Simulation summary

crystal & theory & remark & 298 K activation enthalpy for the singlet channel measured from the separated-reactant asymptote [kJ/mol] \\
\hline
bimolecular gas-phase addition [Nb((CH$_3$)$_3$CN)(N(CH$_3$)$_2$)3] + CH$_3$OH → [Nb((CH$_3$)$_3$CNH)(N(CH$_3$)$_2$)3(CH$_3$O)] & ωB97M-V//ωB97X-D3(BJ) & not checked against measurements & 17.6 \\